DFT results

Crystal, Space group, System, observed, Method, Result
anti-ThCr2Si2-type BiGd₂O₂, -, +1% isotropic strain within the (001) plane, -, HSE12s, density of states N(E) averaged over approximately E_F ± 0.2 eV 0.111 states/eV per atom; spin polarization near the Fermi level -1.87 %; highest spin moment of any atom 6.958 Bohr magnetons; E_strained − E_unstrained 2.423 meV atom⁻¹; direction-averaged in-plane stress σ_ip (positive for tension) 1.794 GPa
Mn3B4, Immm, -1.6% biaxial strain in the (100) plane, "unstrained Mn3B4 (Immm): ordered moment = 0.44 μB (powder, for Mn, Mn at 4(g) site, neutron diffraction)", r2SCAN-L, density of states N(E) averaged over approximately E_F ± 0.2 eV 0.494 states/eV per atom; spin polarization near the Fermi level 13.99 %; highest spin moment of any atom 1.994 Bohr magnetons
trigonal Fe₂Si, P3̄m1, +1.6% uniaxial deformation along [0001], -, LDA+SOC, density of states N(E) averaged over approximately E_F ± 0.2 eV 0.707 states/eV per atom; highest spin moment of any atom 2.405 Bohr magnetons; maximum absolute site-resolved orbital moment m_orb 0.050 Bohr magnetons
cubic NbKSe₃, Pm3̄m, -, -, PBEsol, density of states N(E) averaged over approximately E_F ± 0.2 eV 0.490 states/eV per atom